DFT results

| crystal | system | functional | remark | result |
|---|---|---|---|---|
| La-substituted wurtzite Al0.67Sc0.33N (8.33% cation-site substitution) | (0001) thin film under +2% biaxial strain, one quasirandom Al28Sc16La4N48 supercell, monodomain state | LDA | not checked against measurements | stiffness matrix element C11 241 GPa; stiffness matrix element C12 136 GPa; stiffness matrix element C13 130 GPa; stiffness matrix element C33 167 GPa; stiffness matrix element C44 91 GPa |
| wurtzite GaN with B on 16.7% of the cation sites | (0001) film at +2% biaxial strain, one quasi-random Ga40B8N48 cell, single domain | PBEsol | not checked against measurements | stiffness matrix element C11 322 GPa; stiffness matrix element C12 96 GPa; stiffness matrix element C13 91 GPa; stiffness matrix element C33 389 GPa; stiffness matrix element C44 105 GPa |
| polar o-Hf0.5Zr0.5O2 with 6.25% of the cations replaced by Mg and 3.12% of the O sites left vacant as compensation | stress-free, one Hf15Zr15Mg2O62 SQS, monodomain, 1 = long axis, 3 = polarization direction with fluorite as the nonpolar reference | HSE06 | not checked against measurements | stiffness matrix element C11 340 GPa; stiffness matrix element C22 389 GPa; stiffness matrix element C33 400 GPa; stiffness matrix element C23 129 GPa; stiffness matrix element C13 99 GPa; stiffness matrix element C12 131 GPa |
| Y-substituted wurtzite Al0.75Sc0.25N (8.33% cation-site substitution) | (0001) thin film under -2% biaxial strain, one quasirandom Al32Sc12Y4N48 supercell, monodomain state | LDA | not checked against measurements | stiffness matrix element C11 302 GPa; stiffness matrix element C12 170 GPa; stiffness matrix element C13 137 GPa; stiffness matrix element C33 248 GPa; stiffness matrix element C44 78 GPa |
| polar o-HfO2 with 3.12% of the cations replaced by Sr and 1.56% of the O sites left vacant as compensation | coherently strained (001) film, +2% biaxial, disorder represented by one Hf31SrO63 quasirandom cell, single ferroelectric domain, 1-axis long, 3-axis parallel to the fluorite-referenced polarization | r2SCAN+rVV10 | not checked against measurements | stiffness matrix element C11 259 GPa; stiffness matrix element C22 363 GPa; stiffness matrix element C33 351 GPa; stiffness matrix element C23 105 GPa; stiffness matrix element C13 71 GPa; stiffness matrix element C12 77 GPa |
| Lu-substituted wurtzite GaN (4.17% cation-site substitution) | zero pressure, one Ga46Lu2N48 SQS, single-domain state | PBEsol | not checked against measurements | stiffness matrix element C11 327 GPa; stiffness matrix element C12 127 GPa; stiffness matrix element C13 99 GPa; stiffness matrix element C33 353 GPa; stiffness matrix element C44 86 GPa |
| polar o-HfO2 with 6.25% of the cations replaced by Sc and 1.56% of the O sites left vacant as compensation | coherently strained (111) film, -2% biaxial, disorder represented by one Hf30Sc2O63 quasirandom cell, single ferroelectric domain, 1-axis long, 3-axis parallel to the fluorite-referenced polarization | r2SCAN | not checked against measurements | stiffness matrix element C11 427 GPa; stiffness matrix element C22 420 GPa; stiffness matrix element C33 419 GPa; stiffness matrix element C23 145 GPa; stiffness matrix element C13 137 GPa; stiffness matrix element C12 176 GPa |
| polar orthorhombic (Pca21) HfO2 with Nd on 6.25% of the cation sites and compensating vacancies on 1.56% of the O sites | (001) film at -2% biaxial strain, one quasi-random Hf30Nd2O63 cell, single domain, axis 1 the long one and 3 along the polarization as counted from fluorite | LDA | not checked against measurements | stiffness matrix element C11 446 GPa; stiffness matrix element C22 389 GPa; stiffness matrix element C33 413 GPa; stiffness matrix element C23 150 GPa; stiffness matrix element C13 153 GPa; stiffness matrix element C12 200 GPa |
| polar o-phase ZrO2 with Ce replacing 12.5% of the cations plane by plane, in adjacent cation planes normal to its b axis | no applied stress, Zr28Ce4O64 model cell, single-domain crystal, axis convention: 1 the longest axis, 3 parallel to P on the fluorite-referenced branch | r2SCAN | not checked against measurements | stiffness matrix element C11 324 GPa; stiffness matrix element C22 378 GPa; stiffness matrix element C33 375 GPa; stiffness matrix element C23 132 GPa; stiffness matrix element C13 107 GPa; stiffness matrix element C12 129 GPa |
| Sc,Ta-codoped polar orthorhombic HfO2 (Pca2₁) with 6.25% Sc and 6.25% Ta on the cation sites | stress-free, one Hf28Sc2Ta2O64 SQS, monodomain, 1 = long axis, 3 = polarization direction with fluorite as the nonpolar reference | LDA | not checked against measurements | stiffness matrix element C11 425 GPa; stiffness matrix element C22 415 GPa; stiffness matrix element C33 400 GPa; stiffness matrix element C23 139 GPa; stiffness matrix element C13 132 GPa; stiffness matrix element C12 169 GPa |
| Mg-substituted wurtzite ZnO (41.7% cation-site substitution) | zero pressure, one Zn28Mg20O48 SQS, single-domain state | HSE06 | not checked against measurements | stiffness matrix element C11 208 GPa; stiffness matrix element C12 113 GPa; stiffness matrix element C13 99 GPa; stiffness matrix element C33 191 GPa; stiffness matrix element C44 49 GPa |
| wurtzite AlN with Mg on 25% of the cation sites and Si on 25% of the cation sites | stress-free, one quasi-random Al24Mg12Si12N48 cell, single domain | r2SCAN | not checked against measurements | stiffness matrix element C11 357 GPa; stiffness matrix element C12 128 GPa; stiffness matrix element C13 103 GPa; stiffness matrix element C33 335 GPa; stiffness matrix element C44 111 GPa |